Computed values

Within r2SCAN+U, Ba2FeSnO6 (Fm-3m) is found to have a 5p-projected electron count per Ba site in the occupied bands of 5.9, a mean energy of the filled barium 5p states measured from the Fermi level of -10.23 eV, a 3d-projected electron count per Fe site in the occupied bands of 5.6, a mean energy of the filled iron 3d states measured from the Fermi level of -5.79 eV, a 5s-projected electron count per Sn site in the occupied bands of 0.6 and a mean energy of the filled tin 5s states measured from the Fermi level of -6.89 eV.